DFT results

With PET-MAD-S 1.6 (machine-learned potential), we obtain for HfNbC2 (space group P-6m2) a volume of 11.9 Å³ per atom. With GGA-PBEsol, we obtain for a Pt atom occupying an Ag lattice site (Pt_Ag) in Y2CoAgSb2 (space group R3m) (1 in every 4 substituted) a substitution energy of -1.40 eV. With DFT-LDA, we obtain for the (11-20) CrMo3C2N2 surface (space group P-3m1) (5.7-Å-thick slab) (remark: doubtful: it includes the strain energy of another functional's geometry) a surface energy of 3.43 J/m². With r²SCAN, we obtain for the (11-20) MgZr surface (space group R-3m) (7.6-Å-thick slab) a mean distance to the nearest neighbour of 2.958 Å, a distance between the film's outermost nuclei of 6.225 Å and a shortest distance between two atoms of 2.803 Å. Calculations on the (11-20) La2Au2SnAs surface (space group P-6m2) (7.0-Å-thick slab) with GGA-PBEsol (remark: doubtful: it includes the strain energy of another functional's geometry) yield a surface energy of 1.12 J/m². With DFT-LDA, we obtain for Mg substituting for Hg in PtHg4 (space group Im-3m) (12.5% Mg) a density of states within about 0.4 eV of the Fermi level of 0.119 states/eV per atom. With r2SCAN+D3(BJ), we obtain for neutral antisite Se on the S sublattice (Se_S) (site 1 of 3) in Hg8S3Se3Te2 (space group P3m1) (48-atom host supercell, chemical potentials taken from the elemental phases) (remark: doubtful: it includes the strain energy of another functional's geometry) a defect formation energy of 0.08 eV. With GGA-PBE, we obtain for the (11-20) surface of CaEu (space group P-6m2) (5.8 Å film) (remark: doubtful) a density of states within about 0.2 eV of the Fermi level of 1.427 states/eV per atom and a spin polarisation near the Fermi level of 32.33 %.